Calculated properties

Q: What does DFT (PBE) give for terlinguaite (Hg2OCl)?
A: The mass density is 8.58 g/cm³, the ΔE vs. competing phases is 25 meV atom⁻¹ and the cohesive energy of the solid is 1.65 eV atom⁻¹.
Measurements on Hg2OCl (C2/c) find a density of 9.31 g/cm³ (terlinguaite, X-ray).

Task: estimate the DFT (r2SCAN) result for Ge1 Mn1 O3 (C2/c).
Answer: formation energy per atom -1.89 eV atom⁻¹

Q: What does HSE06 with spin-orbit coupling give for ZnIn2Se4 (I-4)?
A: The offset of the lowest direct bandgap above the fundamental bandgap (HSE06 hybrid functional with spin–orbit interaction) is 0.00 eV and the HSE06 band gap reduction due to spin-orbit coupling is 0.14 eV.

Q: What does DFT (r2SCAN) give for N4 Ta2 Th1 (Cmcm)?
A: The mass density is 12.52 g/cm³, the ΔE vs. competing phases is 106 meV atom⁻¹, the cohesive energy of the solid is 7.36 eV atom⁻¹ and the density of states at the Fermi level is 0.19 per eV per atom.

Task: estimate the DFT (PBEsol) result for Co1 Ga3 Sm2 (Pmm2).
Answer: E_g (PBEsol, f bands excluded, Hubbard-I valence) 0.0 eV

Q: What does rev-vdW-DF2 give for rocksalt CuBr?
A: The formation energy per atom is -0.12 eV atom⁻¹.
As measured, CuBr (A) has a formation enthalpy of -25 kcal/mol, or -0.542 eV/atom (298 K).

Task: estimate the r²SCAN+rVV10 result for Br1 Ho1 O1 (P4/nmm).
Answer: volume per atom 19.8 Å³ per atom

Task: estimate the DFT (r2SCAN) result for Nb1 O4 Re1 (I4_1md).
Answer: magnetic moment per atom 0.00 Bohr magnetons per atom

Q: What does DFT (PBE) give for Ir2 Mn1 Ti1 (Fm-3m)?
A: The volume per atom is 14.6 Å³ per atom.

Q: What does the RPA on formation and cohesion (on PBEsol's orbitals) give for Ge1 La3 (Cmcm)?
A: The random-phase-approximation (RPA) formation energy is -0.48 eV atom⁻¹.

Task: estimate the r²SCAN+U result for Mn1 O4 Ru1 (P2/c).
Answer: volume per atom 9.9 Å³ per atom

Q: What does DFT (r2SCAN) give for MgRu2ZnGa2Ge2 (Pmn21)?
A: The formation energy per atom is -0.27 eV atom⁻¹.